## Zn2SnO4 (P4122) with Mo on 6.25% of the Sn sites (7.7×10²⁰ cm⁻³), periodic array of neutral dopants, at the undoped r2SCAN lattice, no spin-orbit coupling
TASK on r2SCAN geometries results
remark: not checked against measurements
theoretical mean position of the second-lowest majority-spin Mo d level in the band gap above the VBM: 2.77 eV
theoretical bottom of the second-lowest majority-spin Mo d level in the gap (above the valence band edge): 2.76 eV
theoretical top of the second-lowest majority-spin Mo d level in the gap (above the valence band edge): 2.78 eV
filling of the second-lowest majority-spin Mo d level in the gap: 0.0 %
share on Mo of the second-lowest majority-spin Mo d level in the gap: 76 %